DFT results

Li$_2$CuAs (P$\bar{3}$m1); PBEsol+D3(BJ); density of states N(E) averaged over approximately E$_F$ ± 0.4 eV: 0.080 states/eV per atom
YAu$_2$ (I4/mmm); r2SCAN meta-GGA; density of states N(E) averaged over approximately E$_F$ ± 0.4 eV: 0.355 states/eV per atom
Zr$_5$Zn (P4/mmm), In$_\text{Zn}$, 25% In substitution; optB86b-vdW; density of states N(E) averaged over approximately E$_F$ ± 0.4 eV: 1.208 states/eV per atom
La$_2$ScIr$_4$Ga$_3$ (C222), Ag$_\text{Ir}$ (site 3 of 3), sublattice concentration 1/12; HSE06 hybrid DFT; density of states N(E) averaged over approximately E$_F$ ± 0.4 eV: 0.429 states/eV per atom
Si$_2$GeSn (P$\bar{3}$m1); DFT (PBEsol); density of states N(E) averaged over approximately E$_F$ ± 0.4 eV: 0.075 states/eV per atom
TiW (Pmmn), neutral V$_\text{Ti}$ (next to 6 Ti and 8 W), 32-atom host supercell; HSE12; density of states N(E) averaged over approximately E$_F$ ± 0.4 eV: 0.735 states/eV per atom
Cs3PtO4 (I4/mmm), N substituting for O, 1 in 16; BEEF-vdW; density of states N(E) averaged over approximately E$_F$ ± 0.4 eV: 0.905 states/eV per atom
HfZrCN (P3m1), Cl$_\text{N}$ (site 1 of 3), sublattice concentration 1/9; DFT (PBEsol); density of states N(E) averaged over approximately E$_F$ ± 0.4 eV: 0.257 states/eV per atom
ZrIr$_2$Zn (Fm$\bar{3}$m), Ru$_\text{Ir}$, sublattice concentration 1/16; DFT-LDA; density of states N(E) averaged over approximately E$_F$ ± 0.4 eV: 0.204 states/eV per atom
CaIr$_2$Al$_9$ (P6/mmm), Cu$_\text{Ir}$, 25% Cu substitution; optB86b-vdW; density of states N(E) averaged over approximately E$_F$ ± 0.4 eV: 0.263 states/eV per atom
Rh$_2$Ag$_2$Cu$_{10}$TaAl (Fmm2); HSE06 hybrid DFT; density of states N(E) averaged over approximately E$_F$ ± 0.4 eV: 0.409 states/eV per atom
RaAs3 (C2/m), La substituting for Ra, 1 in 8; DFT (PBEsol) (remark: doubtful: the cell isn't fully relaxed); density of states N(E) averaged over approximately E$_F$ ± 0.4 eV: 0.222 states/eV per atom
Y$_6$NiIn$_2$ (P$\bar{6}$2m), neutral Y$_\text{i}$, 27-atom host supercell; r2SCAN+SOC; density of states N(E) averaged over approximately E$_F$ ± 0.4 eV: 1.093 states/eV per atom
BaZrP2 (R-3m), neutral Li interstitial, 28-atom cell; rev-vdW-DF2 (remark: doubtful: the average over energy may be far from the value at the Fermi level itself, and can even change the other way); density of states N(E) averaged over approximately E$_F$ ± 0.4 eV: 0.209 states/eV per atom
TaNb$_2$MoSe$_8$ (Pmm2); MS-B86bl; density of states N(E) averaged over approximately E$_F$ ± 0.4 eV: 0.588 states/eV per atom
La2Pt4ZnGa3 (P-4m2); r2SCAN+SOC; density of states N(E) averaged over approximately E$_F$ ± 0.4 eV: 0.609 states/eV per atom